Compound	System	Method	Remark	Hf 4f7/2 core-level shift with respect to the substrate line [eV]	Initial-state part of BE(Hf 4f7/2) − BE(substrate Hf 4f7/2) [eV]	Final-state (screening) contribution to the Hf 4f7/2 binding energy shift from the substrate line [eV]
(001) facet of monoclinic-phase HfO₂, fluorinated to 7.6 bridging F per nm²	surface Hf atom (bonded to 5 O and 2 F, and to O of the adsorbate; 1.3 Å below the adsorbate-free surface's top heavy atom) beside intact adsorbed H2O2, coverage 0.95 per nm²	r2SCAN ΔSCF on r2SCAN+rVV10 geometries	its lab check passed, but had no case like this; one of several forms of this termination; the surface is metastable, as it has a lower form; less sure for a transition metal in a compound	0.52	0.28	0.24